Computed values

1. SnCdSbP (space group Cc): Boltzmann equation in r²SCAN relative coherence contribution to the lattice thermal conductivity at 300 K (BTE, r2SCAN) 0.74 %, ratio of largest to smallest principal lattice thermal conductivity at 300 K from the phonon Boltzmann equation at the r²SCAN level 1.18, minimum principal component of κph(300 K) from the BTE at the r²SCAN level 5.97 W/m-K, mean relative phonon linewidth at 300 K (BTE, r2SCAN) 0.99 %, orientation-averaged phonon thermal conductivity at 300 K from r²SCAN Boltzmann transport calculations 6.43 W/m-K
2. CuGeAsSe (space group R3m): Boltzmann equation in r²SCAN+rVV10 relative coherence contribution to the lattice thermal conductivity at 300 K (BTE, r2SCAN) 1.00 %, mean relative phonon linewidth at 300 K (BTE, r2SCAN) 1.50 %
3. pyrochlore Sn2Lu2O7: Boltzmann equation in r²SCAN relative coherence contribution to the lattice thermal conductivity at 300 K (BTE, r2SCAN) 24.31 %, ratio of largest to smallest principal lattice thermal conductivity at 300 K from the phonon Boltzmann equation at the r²SCAN level 1.00, minimum principal component of κph(300 K) from the BTE at the r²SCAN level 2.41 W/m-K, mean relative phonon linewidth at 300 K (BTE, r2SCAN) 5.25 %, orientation-averaged phonon thermal conductivity at 300 K from r²SCAN Boltzmann transport calculations 2.41 W/m-K, mean phonon thermal conductivity κph at 300 K and 20 nm grain size calculated with the r2SCAN functional 1.49 W/m-K
4. In2PbS4 (space group Pnma): Boltzmann equation in r²SCAN+rVV10 relative coherence contribution to the lattice thermal conductivity at 300 K (BTE, r2SCAN) 37.88 %, ratio of largest to smallest principal lattice thermal conductivity at 300 K from the phonon Boltzmann equation at the r²SCAN level 1.76, minimum principal component of κph(300 K) from the BTE at the r²SCAN level 0.61 W/m-K, mean relative phonon linewidth at 300 K (BTE, r2SCAN) 6.04 %, orientation-averaged phonon thermal conductivity at 300 K from r²SCAN Boltzmann transport calculations 0.76 W/m-K
5. rhombohedral YOF: Boltzmann equation in r²SCAN relative coherence contribution to the lattice thermal conductivity at 300 K (BTE, r2SCAN) 5.00 %, ratio of largest to smallest principal lattice thermal conductivity at 300 K from the phonon Boltzmann equation at the r²SCAN level 1.45, minimum principal component of κph(300 K) from the BTE at the r²SCAN level 5.85 W/m-K, mean relative phonon linewidth at 300 K (BTE, r2SCAN) 2.60 %, r²SCAN-calculated mean κph at 300 K 7.59 W/m-K
6. beta-Ge3N4 (space group P63/m): Boltzmann equation in r²SCAN relative coherence contribution to the lattice thermal conductivity at 300 K (BTE, r2SCAN) 0.29 %, ratio of largest to smallest principal lattice thermal conductivity at 300 K from the phonon Boltzmann equation at the r²SCAN level 2.68, minimum over directions of the r2SCAN lattice thermal conductivity (LTC) at 300 K 39.0 W/m-K, mean relative phonon linewidth at 300 K (BTE, r2SCAN) 0.22 %, orientation-averaged phonon thermal conductivity at 300 K from r²SCAN Boltzmann transport calculations 60.74 W/m-K
7. BaSiTeO6 (space group P312): Boltzmann equation in r²SCAN relative coherence contribution to the lattice thermal conductivity at 300 K (BTE, r2SCAN) 1.89 %, ratio of largest to smallest principal lattice thermal conductivity at 300 K from the phonon Boltzmann equation at the r²SCAN level 2.12, minimum principal component of κph(300 K) from the BTE at the r²SCAN level 4.99 W/m-K, mean relative phonon linewidth at 300 K (BTE, r2SCAN) 1.02 %, r²SCAN-calculated mean κph at 300 K 8.7 W/m-K
8. In6PtGe2O9 (space group Fm-3m): Boltzmann equation in r²SCAN relative coherence contribution to the lattice thermal conductivity at 300 K (BTE, r2SCAN) 20.02 %, ratio of largest to smallest principal lattice thermal conductivity at 300 K from the phonon Boltzmann equation at the r²SCAN level 1.00, minimum principal component of κph(300 K) from the BTE at the r²SCAN level 2.08 W/m-K, mean relative phonon linewidth at 300 K (BTE, r2SCAN) 4.86 %, r²SCAN-calculated mean κph at 300 K 2.08 W/m-K
9. Ca4Hf4O11 (space group Pm): Boltzmann equation in r²SCAN relative coherence contribution to the lattice thermal conductivity at 300 K (BTE, r2SCAN) 16.59 %, ratio of the largest to the smallest principal lattice thermal conductivity at 300 K calculated with r2SCAN 1.24, minimum over directions of the r2SCAN lattice thermal conductivity (LTC) at 300 K 2.99 W/m-K, r2SCAN average phonon linewidth-to-frequency ratio at 300 K 2.9 %, orientation-averaged phonon thermal conductivity at 300 K from r²SCAN Boltzmann transport calculations 3.41 W/m-K
10. CdCaSeS (space group P3m1): Boltzmann equation in r²SCAN+rVV10 relative coherence contribution to the lattice thermal conductivity at 300 K (BTE, r2SCAN) 2.98 %, ratio of largest to smallest principal lattice thermal conductivity at 300 K from the phonon Boltzmann equation at the r²SCAN level 1.46, minimum principal component of κph(300 K) from the BTE at the r²SCAN level 2.71 W/m-K, mean relative phonon linewidth at 300 K (BTE, r2SCAN) 3.31 %, orientation-averaged phonon thermal conductivity at 300 K from r²SCAN Boltzmann transport calculations 3.55 W/m-K
11. chalcopyrite BeSiAs2: Boltzmann equation in r²SCAN relative coherence contribution to the lattice thermal conductivity at 300 K (BTE, r2SCAN) 0.38 %, ratio of largest to smallest principal lattice thermal conductivity at 300 K from the phonon Boltzmann equation at the r²SCAN level 1.01, minimum principal component of κph(300 K) from the BTE at the r²SCAN level 123.53 W/m-K, mean relative phonon linewidth at 300 K (BTE, r2SCAN) 0.21 %, r²SCAN-calculated mean κph at 300 K 124.0 W/m-K
12. La2W3O12 (space group C2/c): Boltzmann equation in r²SCAN relative coherence contribution to the lattice thermal conductivity at 300 K (BTE, r2SCAN) 21.31 %, mean relative phonon linewidth at 300 K (BTE, r2SCAN) 2.90 %